1. a-SiO2 terminated by OH at an areal density of 4.1 nm⁻², band of the bend of OH bonded to Si (mixed with the Si-O stretch of OH bonded to Si; the lower in wavenumber of 2 such; one mode per cell) at the reacting site after the step O-H* + SiMe3(NMe2) → O-SiMe2(NMe2)* + CH4, A_cell = 1.5 nm²: r2SCAN+rVV10 (remark: such values missed their lab check in r2SCAN+rVV10; one small patch, and a learned potential made the glass; noisy force constants; the product may have lower forms) harmonic wavenumber 1066 cm^-1